DFT results

Crystal; Space group; System; Theory; Remark; Result
hexagonal tantalum disilicide; #180; Ta-site W (W_{Ta}); r²SCAN; -; "q_Bader(W) 0.20 e; W site moment, m(W) 0.0 Bohr magnetons; trace of the relaxation volume tensor -3.2 Å³; shortest W-Si interatomic distance 2.58 Å; shortest W-Ta interatomic distance 3.25 Å"
clean W(110); -; "surface W atom (bonded to 10 W, and to Sn of the adsorbate; level with the adsorbate-free surface's top heavy atom) beside reacted Sn(NMe2)4 (split into C4H12N2Sn (on W) and 2 × C2H6N (on W)), surface coverage 0.88 nm⁻²"; r2SCAN on r2SCAN+rVV10 geometries; other products may be lower; "Q_Bader of W (ground state) -0.04 e; Bader charge on core-ionised W, counting the hole's positive charge -0.66 e"